DFT results

PET-MAD-S 1.6 (machine-learned potential) predicts that Hf$_{4}$SiGe$_{3}$ in Pm, no. 6 has a volume of 18 Å³ per atom.